1. C2H6 adsorbate on non-crystalline SiO2 with an areal density of 4.1 OH groups per nm², intact molecule, surface coverage 0.69 nm^-2: r2SCAN+rVV10 (remark: one small patch, and a learned potential made the glass; the surface is metastable, as it has a lower form) energy cost of deforming the surface to its adsorbed geometry 0.00 eV, molecular deformation energy on adsorption 0.00 eV, interaction energy between the deformed adsorbate and the deformed surface -0.36 eV, nonlocal dispersion contribution to the adsorption energy -0.19 eV
2. MoO2Cl2 adsorbed on bare monoclinic HfO2(001), coverage 0.95 per nm², intact: r2SCAN+rVV10 (remark: partly dissociated, with a bond stretched by over 18%; the surface is metastable, as it has a lower form; at best metastable, as a reacted form is lower in r2SCAN+rVV10; a bond of the surface opens) energy cost of deforming the surface to its adsorbed geometry 2.35 eV, molecular deformation energy on adsorption 2.62 eV, interaction energy between the deformed adsorbate and the deformed surface -8.89 eV, nonlocal dispersion contribution to the adsorption energy -0.48 eV, zero-point energy change upon adsorption (ΔZPE) 0.04 eV, maximum harmonic frequency of the adsorbate 1025 cm-1